Simulation summary

DFT-r2SCAN gives Sn₇La₃ (space group Cmmm) an average DOS within approximately ±0.2 eV of the Fermi level of 0.489 states/eV per atom.
DFT-PBEsol predicts that the (010) surface of GaIn₂N₂As (space group Imm2) (film thickness 3.7 Å) has a surface energy σ of 0.61 J m⁻².
DFT-PBE predicts that a two-dimensional crystal of BiSnSbSe₄ (remark: doubtful) has an ionization energy of 5.64 eV.
r²SCAN+rVV10 gives the (110) surface of AlN (space group F4̄3m) (film thickness 9.3 Å) (remark: doubtful: it includes the strain energy of another functional's geometry) a surface energy σ of 2.74 J m⁻².
DFT-PBEsol predicts that the (110) surface of L10 PtFe (space group P4/mmm) (film thickness 9.5 Å) has an average DOS within approximately ±0.2 eV of the Fermi level of 0.855 states/eV per atom and a highest spin magnetic moment among all atomic sites of 3.067 μ_B.
DFT-r2SCAN predicts that Pb_Al in AlTi (space group P6̄m2) (1-in-18 replacement) has an average DOS within approximately ±0.4 eV of the Fermi level of 0.984 states/eV per atom.
DFT-HSE06 gives Sc_In in Al₃InN₄ (space group Pm) (1-in-4 replacement) a calculated largest energy gap near the Fermi level of 3.819 eV and a calculated occupied-unoccupied gap of 3.819 eV.
PBE+D3(BJ) predicts that WTaS4 (space group P-3m1) has an a-axis length of 3.228 Å and a cell parameter along the c axis of 24.10 Å.
DFT-PBEsol predicts that the (110) surface of half-Heusler SnNiTi (space group F4̄3m) (film thickness 10.4 Å) has a surface energy σ of 2.09 J m⁻².
MACE-MPA-0 (machine-learned potential) predicts that PdPtSi₂ (space group Pmn2₁) has a lowest Γ-point phonon frequency excluding acoustic modes (imaginary reported as negative) of 47.46 cm⁻¹.
rSCAN predicts that a two-dimensional crystal of BeCl₂ (space group P3̄m1) (thickness of 3 layers) has a conduction band minimum below the vacuum level of 1.58 eV.
DFT-PBEsol predicts that the (001) surface of Ti3CN2 (space group Immm) (4.5 Å film) has a surface energy σ of 3.12 J m⁻².
In experiments on bulk MgO (Fm-3m), the band gap is 8.0 eV (probably optical gap). PBEsol+D3(BJ) gives the (110) surface of MgO (space group Fm-3m) (9.0 Å film) a calculated electronic band gap of 2.01 eV.
DFT-PBE predicts that Zr_Sc in AlGa₂ScO₆ (space group R3) (1-in-4 replacement) has a calculated largest energy gap near the Fermi level of 3.644 eV and a calculated occupied-unoccupied gap of 0.000 eV.
DFT (LDA) predicts that the (001) surface of TiNbN2 (space group I41/amd) (8.7 Å film) has a calculated electronic band gap of 0.00 eV.
DFT (LDA) gives the (010) surface of SnGeSiN₄ (space group P2₁/m) (film thickness 6.2 Å) a surface energy σ of 2.10 J m⁻².
DFT-PBE gives Va_O[0] (site 2 of 2) in Li₄GeO₄ (space group Cmcm) (vs. pure elements, 36 atoms/cell) (remark: doubtful: it includes the strain energy of another functional's geometry) an energy of formation of 4.31 eV.
DFT-r2SCAN gives SnSi₃Ge₄ (space group P4̄3m) a theoretical density of 4.460 g/cm3, an avg. NN distance rNN of 2.445 Å, an a-axis length of 5.685 Å, a mean bond length at the Si site for 4-fold coordination of 2.427 Å and a mean bond length at the Sn site for 4-fold coordination of 2.574 Å.
DFT-PBEsol gives Ge substituting for Sb in Sb (space group C2/m) (under +0.75% of biaxial strain in the (11-20) plane, 6.25% Ge) (remark: doubtful) an average DOS within approximately ±0.4 eV of the Fermi level of 0.250 states/eV per atom.
DFT-PBE gives the (100) surface of Ag₃PS₄ (space group Pmn2₁) (film thickness 11.3 Å) (remark: doubtful: it includes the strain energy of another functional's geometry) a surface energy σ of 0.22 J m⁻².
PBE+D3(BJ) predicts that a sheet of MgIn2Se4 (space group R-3m) (2 layers) has a reciprocal of the direction-averaged inverse hole effective mass of 0.990 m₀.
DFT-PBEsol gives NbTa₅ (space group P2/m) a min. internuclear distance of 2.829 Å.
vdW-DF2 predicts that the (100) surface of Sn₂Ag₂Sr (space group I4/mmm) (film thickness 6.9 Å) (remark: doubtful) has an average DOS within approximately ±0.2 eV of the Fermi level of 0.577 states/eV per atom.
PBEsol+D3(BJ) gives Cd₄Te₃S (space group P4̄3m) a reciprocal of the direction-averaged inverse hole effective mass of 0.166 m₀, a G_VRH of 11.08 GPa, an isotropic Young's modulus in the Voigt–Reuss–Hill (VRH) scheme of 30.87 GPa, a CdTe–CdS mixing energy (F4̄3m endmembers as reference) of 22.96 meV per atom, a ν (Hill average) of 0.393 and an isotropic aggregate VP of 3.297 km s⁻¹.